We ran r2SCAN on CuBSi4N4 (P-43m) and found that its V/N is 24.6 Å³ per atom.

We ran r²SCAN+rVV10 on tetragonal Ti2RuNi2Si5 (P4mm, #99) and found that its V/N is 12.6 Å³ per atom.